First-principles data

rev-vdW-DF2//r2SCAN+rVV10 run on β-phase ZrF4(100) with a single added ZrF4 unit, ligand transfer F* + SiCl4 → Cl* + SiFCl3, which hands Cl to the added Zr atom (originally bonded to 6 F), A = 1.54 nm² per surface cell (remark: r2SCAN+rVV10 missed its lab check on barriers) finished: E_a from the adsorbed state = 0.66 eV, transition-state energy relative to the separated reactants = 0.32 eV, reverse barrier from the adsorbed products = 0.83 eV, largest cumulative energy rise from any state to a later one on the reaction and desorption pathway = 0.66 eV
HSE06-D3(BJ)//r2SCAN+rVV10 run on hydrogen-terminated germanium (110) with one Ge-H bond per top-layer atom, etch step (*Ge)(*GeH)2GeH + HF(g) + H2O(g) → (*Ge)(*GeH)GeHF + *GeH2 + H2O(g) (HF breaking the Ge-Ge chain bond, with H2O as the proton's relay), 1.36 nm² slab model (remark: r2SCAN+rVV10 missed its lab check on barriers; a lower path may exist) finished: E_a (from the adsorbed state) = 2.25 eV, transition-state energy relative to the separated reactants = 1.59 eV, reverse barrier from the adsorbed products = 1.16 eV